Calculated properties

* H/Si(110) at 1 ML on top Si sites, with an excess of 4.8 H per nm², recoil ejection of H from the surface, individual trajectory of hydrogen recoiling perpendicularly outward from the very top of the slab, initial kinetic energy 4.049 eV, 1 H–Si bond to the surface, 0 K, 1.25 nm² cell: r²SCAN molecular dynamics restoring force on H at 2.03 fs 3.04 eV/Å, restoring force on H at 4.65 fs 2.61 eV/Å, restoring force on H at 8.5 fs 0.92 eV/Å, restoring force on H at 13.92 fs 0.40 eV/Å